Computed values

Crystal; Symmetry; Case; Functional; Remark; Result
Ir(111), with a quarter layer of O in fcc hollows (2×2); -; Cl atom (bonded to Al) of intact adsorbed AlMeCl2, coverage 0.98 per nm²; RPBE ΔSCF on r2SCAN+rVV10 geometries; "not checked against measurements; at best metastable, as a reacted form is lower"; core-level Cl 2p3/2 binding-energy shift (relative to Cl bonded to Al in gaseous AlMeCl2, after adding the adsorbate-free surface's work function) -2.22 eV
RuCp2 adsorbed on α-quartz SiO2(10-10) with 7.6 vicinal silanols per nm²; -; coverage 0.76 per nm², intact; r2SCAN+rVV10; this method missed its lab check; energy of adsorption, negative when adsorption is favorable -0.62 eV
amorphous In-Ga-Zn-O (In:Ga:Zn = 1:1:4); -; "Ga atom (bonded to 4 O; 3.92 Å from the defect) at interstitial H (charge -1; as H on metal; nearest metals Zn at 1.6 Å, Zn at 1.7 Å, Ga at 3.0 Å, Ga at 3.1 Å and Zn at 3.6 Å)"; HSE06 on r2SCAN geometries; "such values missed their lab check; a learned potential made the glass; usually not the lowest form at this charge"; C_Q(⁷¹Ga) 13.2 MHz
perovskite phase of GdScO3; -; (111) film at -2% biaxial strain, space group P21/c; DD-PBE0 on r2SCAN+rVV10 geometries; "not checked against measurements; 4f levels left out"; calculated VBM–CBM gap 6.48 eV
C-substituted BP (F-43m, 1.56% C occupancy on the P site, 6.7×10²⁰ cm⁻³); -; periodic array of neutral dopants, at the undoped r2SCAN lattice, no spin-orbit coupling; HSE06 on r2SCAN geometries; not checked against measurements; "band velocity at the Fermi surface normalized to the undoped band's (corrected for the dopant array's band folding) 1; band-unfolding weight on the Fermi surface 98 %; contribution of carbon orbitals to the band on the Fermi surface (FS) 1.5 %; host band weight on the substitution site before doping (at the Fermi surface) 0.9 %"
hydroxylated monoclinic ZrO2(-111), with 4.5 bridging OH per nm²; -; "Cl atom (in HCl; bonded to H, and to Zr of the surface; accepting an H bond from O, donating an H bond to O) of reacted SOCl2 (split into OS (on O and Zr), HCl (with H from the slab, on Zr) and Cl (on Zr)), coverage 0.75 per nm²"; PBEsol ΔSCF on r2SCAN+rVV10 geometries; "its lab check passed, but had no case like this; other products may be lower"; BE(Cl 2p3/2) relative to E_vac of the surface prior to adsorption (single-line experimental calibration) 204.88 eV
a-HfO2/a-In2O3 stack; -; "O atom (bonded to 1 H at 0.97 Å and 2 In at 2.09 to 2.18 Å; bonded to the added H; 2.7 Å into the amorphous In2O3 from the interface) at interstitial H (charge +1; 2.1 Å into the amorphous In2O3 from the interface) in a stack"; PBEsol ΔSCF on HSE06 geometries; "atoms' shifts narrowly missed their lab check; one small model of the interface"; "O 1s core-level shift relative to the same atom in the defect-free structure 1.62 eV; O 1s chemical shift due to initial-state effects, relative to the same atom in the defect-free system 0.87 eV; screening part of the defect-induced O 1s core-level shift (same atom, with vs. without the defect) 0.75 eV"
amorphous Ga-Zn-O with Ga:Zn = 1:1; -; "O atom (neighbours Ga at 1.82 Å (which has 4 O), Zn at 1.93 Å (4 O), Zn at 1.97 Å (3 O); 3.02 Å from the defect) at interstitial H (charge -1; as H on metal; nearest metals Zn at 1.6 Å, Zn at 1.8 Å, Ga at 2.8 Å, Zn at 2.9 Å and Zn at 2.9 Å)"; HSE06 on r2SCAN geometries; "such values missed their lab check; a learned potential made the glass; usually not the lowest form at this charge; the sign means little, as η is near 1"; "oxygen-17 quadrupolar coupling C_Q 4.41 MHz; η (EFG) 0.92"
Nb4N3; No. 139; Mg interstitial defect (Mg_{i}); PBEsol on r2SCAN geometries; not checked against measurements; dissolution energy of Mg, referenced to bulk Mg 6.78 eV
Mo3Si; Pm-3n; Ar migration by the interstitial mechanism; PBEsol on rescaled r2SCAN geometries; "not checked against measurements; the small cell strains the interstitial, raising its energy"; "migration barrier for 3D diffusion without ZPE correction 0.42 eV; migration energy Em for three-dimensional diffusion including r2SCAN ZPE 0.40 eV"
ordered Mg0.5Zn0.5Se; No. 115; Cr interstitial defect (Cr_{i}), an ordered alloy; DFT-HSE06; -; "distance between Cr and its nearest neighbor Se in the +2 charge state 2.64 angstrom; distance between Cr and its nearest neighbor Se in the +1 charge state 2.54 angstrom"
(0001) face of ruthenium with 25% of its hcp hollows filled by oxygen in a 2×2 superstructure; -; "N atom (bonded to 2 C and Hf, and to Ru of the surface; one of 2 alike) of intact adsorbed Hf(NEtMe)4, coverage 0.57 per nm²"; PBEsol ΔSCF on r2SCAN+rVV10 geometries; not checked against measurements; core-level N 1s binding-energy shift (relative to N bonded to 2 C and Hf in gaseous Hf(NEtMe)4, after adding the adsorbate-free surface's work function) 0.49 eV
amorphous In-Ga-Zn-O (In:Ga:Zn = 3:1:1); -; "In atom (neighbours O at 2.02, 2.05, 2.07 and 2.16 Å; nearest metal Zn at 2.84 Å; 2.59 Å from the defect) at an O vacancy (charge +2; the missing O was bonded to 3 In and 1 Zn; nearest metals In at 2.5 Å, In at 2.6 Å, Zn at 2.7 Å, In at 2.9 Å and In at 3.4 Å)"; r2SCAN ΔSCF; "not checked against measurements; a learned potential made the glass; without the cell's charged background, about 0.2 eV higher per unit of positive charge"; core-electron binding energy shift ΔCEBE of In 3d from the In mean in the defect-free film 0.50 eV
vacancy-compensated Mg-doped Pca2₁ Hf0.25Zr0.75O2, Mg on 3.12% of cation sites and vacancies on 1.56% of O sites; -; stress-free, one quasi-random Zr24Hf7MgO63 cell; DFT-PBEsol; not checked against measurements; "Hill average of the bulk modulus, KH 204 GPa; Hill-averaged shear modulus 99 GPa"
β-Si3N4(0001) with NH2 and NH coverages of 6.0 and 6.0 nm⁻²; -; "band of the N-H stretch of hydrogen-bonded NH2 bonded to Hf and Si (the higher in wavenumber of 2 such; one mode per cell) at the reacting site before the step N-HfCl2(NH2)* + NH3 → N-HfCl(NH2)2* + HCl (earlier: HfCl4 binds at N-H and loses Cl as HCl, then NH3 replaces the grafted group's Cl with NH2, releasing HCl), 1.5 nm² cell"; r2SCAN+rVV10; not checked against measurements; integrated IR absorption intensity per cell, polarised along the surface normal 34 km/mol
ordered Hf0.5Zr0.5O2; No. 7; Al–Al complex (Al_{Hf}–Al_{Hf}), polar orthorhombic phase, Hf and Zr in alternate (001) planes, charge -1, spin 1/2, about C1 symmetry, nucleus: Al with 6 O at 1.86 to 2.03 Å, part of the defect, 1.86 Å from the atom with the most spin; PBEsol on HSE06 geometries; this charge is never the stable one; "²⁷Al quadrupolar coupling constant -6.33 MHz; atomic spin population (Voronoi partitioning) -0.006 electrons"
bare α-Al2O3(1-102); -; "C atom (in C2H5S; bonded to 2 H, C and S) of reacted EtSH (split into C2H5S (on Al) and H (on O)), coverage 0.82 per nm²"; HSE06 ΔSCF on r2SCAN+rVV10 geometries; "its lab check passed, but had no case like this; other products may be lower"; BE(C 1s) relative to E_vac of the surface prior to adsorption (single-line experimental calibration) 290.28 eV
an O vacancy in amorphous In-Ga-Sn-Zn oxide (In:Ga:Sn:Zn = 2:1:1:2); -; mean over 3 sites with 2 In + 1 Ga + 1 Zn around the O site; DFT-HSE06; "a learned potential made the glass; probably too shallow; leaves out levels buried in the valence band; some of its traps are shallow in r2SCAN, and may ionise in a larger cell"; filled Kohn-Sham defect level relative to the conduction band minimum, charge 0 -0.98 eV
C; Fd-3m; Cr on C's site, charge -1, spin 1/2, about D2d symmetry, nucleus: Cr with 12 C at 1.78 to 2.57 Å, part of the defect and with the most spin; PBEsol on HSE06 geometries; -; atomic spin population (Voronoi partitioning) 0.911 electrons
reconstructed clean monoclinic HfO2(001) after O → 2 Br replacement at a density of 0.9 per nm²; -; recoil ejection of HfBr from the surface, kick along the outward normal to the group HfBr as a whole with ligands that it shared with its neighbours, which has 4 Hf-O and 1 Hf-Br bonds to the surface and whose Hf lies 1.93 Å below the highest atom, 1.06 nm² cell at 0 K; r2SCAN molecular dynamics; "not checked against measurements; may be off, as the trajectory didn't conserve energy well; it passes close to another atom; a weaker kick sends it skimming sideways, and might free it in the end; the threshold for a recoil of one of its atoms alone could be quite different"; threshold energy for recoil ejection of Hf in the form of HfBrO2 21.4 eV
gaseous CBrI3; -; name: bromotriiodomethane; binary-encounter-Bethe (BEB) theory on G0W0 levels//ωB97X-D3(BJ); not checked against measurements; "10 eV total electron ionisation (EI) cross-section 0.330 Å²; 12 eV total electron ionisation (EI) cross-section 2.72 Å²; 15 eV total electron ionisation (EI) cross-section 6.89 Å²; 20 eV total electron ionisation (EI) cross-section 12.6 Å²; 30 eV total electron ionisation (EI) cross-section 19.1 Å²; 50 eV total electron ionisation (EI) cross-section 22.8 Å²"
wet-etch scission of the Si-Si bond of the boron-doped silicon model cluster SiF3-SiH2BH3⁻ by OH⁻; -; 3 further explicit waters, etchant at 1 mol/L, associative path; PBE0-D3(BJ)/SMD//B3LYP-D4; "this method missed its lab check; no saddle was found, so a constrained structure stands in for it; continuum solvation is poor at so high a charge"; G(TS1) − G(separated reactants) for Si–O bond formation with H transfer at 25 °C 41.6 kJ mol⁻¹
amorphous In-Ga-Zn-O (In:Ga:Zn = 1:3:6); -; "Zn atom (neighbours O at 1.89, 1.95 and 2.02 Å; H at 1.71 Å; nearest metal Zn at 2.86 Å; 1.71 Å from the defect) at interstitial H (charge -1; as H on metal; nearest metals Zn at 1.7 Å, Zn at 1.8 Å, Zn at 1.9 Å, Zn at 2.4 Å and Ga at 3.1 Å)"; HSE06 ΔSCF on r2SCAN geometries; "not checked against measurements; a learned potential made the glass; usually not the lowest form at this charge; includes a lasting rearrangement of the glass; without the cell's charged background, about 0.2 eV higher per unit of positive charge"; core-electron binding energy shift ΔCEBE of Zn 2p from the Zn mean in the defect-free film 0.25 eV
hafnon (hafnium silicate); -; C substituting for Hf (C_{Hf}); DD-RSH-CAM; "a further charge may be stable; the carriers may be the host's own; a charge may not be stable"; most positive stable charge state 4 e
amorphous In-Ga-Zn-O (In:Ga:Zn = 2:3:1); -; "In atom (bonded to 6 O; to 5 O without the defect; 3.80 Å from the defect) at an O vacancy (charge +2; the missing O was bonded to 1 In, 1 Ga and 1 Zn; nearest metals Zn at 1.7 Å, Ga at 1.9 Å, In at 2.3 Å, Ga at 3.5 Å and Ga at 3.8 Å)"; HSE06 on r2SCAN geometries; "such values missed their lab check, which had only other elements; a learned potential made the glass"; ¹¹⁵In quadrupolar coupling constant C_Q -154 MHz
gaseous AlH2Br; -; name: bromodihydridoaluminium; binary-encounter-Bethe (BEB) theory on G0W0 levels//ωB97X-D3(BJ); not checked against measurements; "12 eV total electron ionisation (EI) cross-section 0.255 Å²; 15 eV total electron ionisation (EI) cross-section 1.72 Å²; 20 eV total electron ionisation (EI) cross-section 4.08 Å²; 30 eV total electron ionisation (EI) cross-section 6.74 Å²; 50 eV total electron ionisation (EI) cross-section 8.25 Å²; 70 eV total electron ionisation (EI) cross-section 8.19 Å²"
HfO2/SiO2 on a (001)-oriented silicon substrate; -; "Si atom (bonded to 4 O at 1.58 to 1.85 Å; 3.1 Å from the defect's centre; 2.2 Å into the amorphous SiO2 from the Si/SiO2 interface at the channel's lower face) at an O vacancy (charge +2; 2.6 Å into the amorphous SiO2 from the SiO2/HfO2 interface nearest the channel's lower face) in a stack"; r2SCAN ΔSCF on HSE06 geometries; "atoms' shifts narrowly missed their lab check; one small model of the interface; includes a wider rearrangement of the stack; atoms move off their sites; a final state kept from drawing electrons into an empty level; the frozen core made Si's shifts 12% too large in test molecules; not converged with the cell's size"; Si 2p core-level shift relative to the same atom in the defect-free structure 1.72 eV
Si0.5Ge0.5(100) (2×1), H-capped on every dimer atom, with 3.3 nm⁻² of the H exchanged for Cl; -; recoil ejection of Cl from the surface, kick along the outward normal to the Cl atom, which has 1 Cl-Si bond to the surface and is outermost, 1.22 nm² cell at 0 K; r2SCAN molecular dynamics; not checked against measurements; "recoil ejection threshold 4.98 eV; ratio of the recoil energy threshold to the removal energy with atoms held fixed 1.20"
gas-phase ligand exchange Sc(Me-amd)Cp2 + Si2H6 → ScHCp2 + CH3NC(CH3)N(CH3)SiH2SiH3; -; Me-amd: N,N'-dimethylacetamidinate; ωB97M-V//ωB97X-D3(BJ); -; "Eckart κ(T) for the highest transition state at T = 100 °C 1; Eckart κ(T) for the highest transition state at T = 200 °C 1; Eckart κ(T) for the highest transition state at T = 300 °C 1; Eckart κ(T) for the highest transition state at T = 400 °C 1"
substitutional nitrogen (N_O) near the interface in an amorphous HfO2-on-InGaZn4O7 stack, both layers amorphous; -; 5.5 Å into the amorphous HfO2 from interface 2, at a site bonded to 4 Hf; DFT-HSE06; "one site in one model; includes a wider rearrangement of the stack; not converged with the cell's size; this method missed its lab check"; "effective correlation energy U for defect charge q = +4 0.26 eV; effective correlation energy U for defect charge q = +3 -0.21 eV; effective correlation energy U for defect charge q = +2 0.13 eV; effective correlation energy U for defect charge q = +1 0.26 eV; effective correlation energy U for defect charge q = 0 -1.19 eV"
slab of AlN(0001) passivated with NH2 on ¾ of its uppermost Al atoms and NH3 on the remaining ¼, at an added HCl coverage of 8.0 per nm²; -; 1.00 nm² cell; RPBE//r2SCAN+rVV10; the polar slab has an unscreened field; shift of the vacuum level from the unmodified surface, relative to the potential deep in the slab 1.67 eV
the aqueous cleavage of the Sn-O bond of Sn(OH)3-OZn(OH)(H2O)2 (a cluster model of an oxide of In, Ga, Zn or Sn, such as IGZO or ITO) by HF; -; 3 further explicit waters, etchant at 1 mol/L, a path on which the metal first binds the new group; LC-ωPBE-D3(BJ)/SMD//B3LYP-D4; "this method missed its lab check; the metal has fewer neighbors than in many solids, so may react far more easily than its film; the metal may hold too few waters; ωB97M-V's barriers on metals are below measured ones; forms with a further bridge, which can be much lower, were left out"; "Gibbs free energy of activation ΔG‡ at 25 °C for the greatest climb from the reactants or any previously reached minimum 63.1 kJ mol⁻¹; log10 of the pseudo-first-order Eyring rate constant per bond in s⁻¹ at 25 °C and 1 mol/L etchant 1.7"